Calculated properties

Within GGA-PBEsol, the band of the rock of CH3 bonded to C (mixed with the C-C stretch of CH3 bonded to C; the 2nd highest in wavenumber of 3 such; one mode per cell) at the reacting site after the step O-H* + SiMe3(OEt) → O-SiMe2(OEt)* + CH4 on amorphous SiO2 surface with 4.1 OH groups per nm² (1.5 nm² cell) (remark: not checked against measurements; one small patch, and a learned potential made the glass; the product may have lower forms; rough, from few k-points) is found to have a total in-plane IR intensity per cell (both components added) of 49 km/mol.